Calculated properties

Compound  Symmetry  System  Method  Remark  Result
Zn₀.₃₇₈Mg₀.₆₂₂Se  No. 216  random alloy  r²SCAN+rVV10  -  energy of mixing 12.9 meV/atom; regular-solution interaction parameter 0.110 eV per shared site; D_calc 4.00 g/cm³; relative excess volume V^E/V_Vegard 0.0 %
Cu₂Zn₀.₇₅Fe₀.₂₅GeSe₄  No. 121  random alloy  r2SCAN meta-GGA  -  energy of mixing -0.2 meV/atom; regular-solution interaction parameter -0.010 eV per shared site; D_calc 5.53 g/cm³; relative excess volume V^E/V_Vegard 0.0 %
ZnGe₀.₂₅Sn₀.₇₅P₂  No. 122  random alloy  r2SCAN meta-GGA  -  energy of mixing 7.7 meV/atom; regular-solution interaction parameter 0.165 eV per shared site; D_calc 4.44 g/cm³; relative excess volume V^E/V_Vegard 0.1 %
Pb0.733Ag0.267Se  Fm-3m  random alloy  r²SCAN+rVV10  -  energy of mixing 45.8 meV/atom; regular-solution interaction parameter 0.468 eV per shared site; net spin magnetization 0.00 μ_B/atom; D_calc 8.17 g/cm³; relative excess volume V^E/V_Vegard 0.1 %
Ba5Nb3TaO15  P-3m1  random alloy  r2SCAN meta-GGA  -  energy of mixing -0.3 meV/atom; regular-solution interaction parameter -0.009 eV per shared site; D_calc 6.66 g/cm³; relative excess volume V^E/V_Vegard 0.0 %
Co₂Fe₀.₂₅Ta₀.₇₅Ga  No. 225  random alloy  r2SCAN meta-GGA  -  energy of mixing 20.8 meV/atom; regular-solution interaction parameter 0.444 eV per shared site; net spin magnetization 0.69 μ_B/atom; D_calc 11.13 g/cm³; relative excess volume V^E/V_Vegard 0.4 %
Sn₀.₁₂₈W₀.₈₇₂S₂  No. 160  random alloy  r²SCAN+rVV10  The semilocal gap was 0.05 eV narrower at other k-points than at the end members' valleys, so the gap is too wide by about that  energy of mixing 95.1 meV/atom; regular-solution interaction parameter 2.554 eV per shared site; D_calc 7.06 g/cm³; relative excess volume V^E/V_Vegard 0.6 %
Hf₀.₅Zr₀.₅  No. 194  random alloy  r2SCAN meta-GGA  -  energy of mixing 2.8 meV/atom; regular-solution interaction parameter 0.011 eV per shared site; D_calc 9.77 g/cm³; relative excess volume V^E/V_Vegard 0.0 %
V₀.₂₅Mo₀.₇₅O₂  No. 136  random alloy  r²SCAN+U  -  energy of mixing 9.5 meV/atom; regular-solution interaction parameter 0.152 eV per shared site; net spin magnetization 0.58 μ_B/atom; D_calc 5.80 g/cm³; relative excess volume V^E/V_Vegard 0.1 %
V₃Ge₀.₂₅Ga₀.₇₅  No. 223  random alloy  r2SCAN meta-GGA  -  energy of mixing 4.7 meV/atom; regular-solution interaction parameter 0.101 eV per shared site; net spin magnetization 0.00 μ_B/atom; D_calc 6.67 g/cm³; relative excess volume V^E/V_Vegard 0.9 %
Sc₂Te₀.₇₅S₂.₂₅  No. 70  random alloy  r²SCAN+rVV10  -  energy of mixing 38.5 meV/atom; regular-solution interaction parameter 0.342 eV per shared site; D_calc 3.70 g/cm³; relative excess volume V^E/V_Vegard 0.5 %
ZnSnP₀.₅As₁.₅  No. 122  random alloy  r²SCAN+rVV10  -  energy of mixing 2.8 meV/atom; regular-solution interaction parameter 0.030 eV per shared site; D_calc 5.33 g/cm³; relative excess volume V^E/V_Vegard 0.0 %
PbSe0.486Po0.514  Fm-3m  random alloy  r²SCAN+rVV10  -  energy of mixing 27.1 meV/atom; regular-solution interaction parameter 0.217 eV per shared site; D_calc 8.93 g/cm³; relative excess volume V^E/V_Vegard 0.8 %
AgGa0.633Al0.367O2  R-3m  random alloy  r2SCAN meta-GGA  -  energy of mixing 4.3 meV/atom; regular-solution interaction parameter 0.074 eV per shared site; D_calc 6.93 g/cm³; relative excess volume V^E/V_Vegard 0.0 %
LuRh₀.₅V₀.₅O₃  No. 62  random alloy  r²SCAN+U  -  energy of mixing 0.4 meV/atom; regular-solution interaction parameter 0.009 eV per shared site; net spin magnetization 0.20 μ_B/atom; D_calc 9.06 g/cm³; relative excess volume V^E/V_Vegard -0.1 %
Cr₀.₂₅Mo₀.₇₅Te₂  No. 194  random alloy  r²SCAN+rVV10  -  energy of mixing 35.3 meV/atom; regular-solution interaction parameter 0.564 eV per shared site; D_calc 7.29 g/cm³; relative excess volume V^E/V_Vegard 0.2 %